Calculated properties

MgCu2Sn (P63/mmc, hexagonal), lead-on-tin substitution, site fraction 1/6 / MACE-MPA-0 (machine-learned potential) / energy of substitution: 0.73 eV
Cs2AgInClF5 (I4mm) / r2SCAN / heat of formation: -2.45 eV atom⁻¹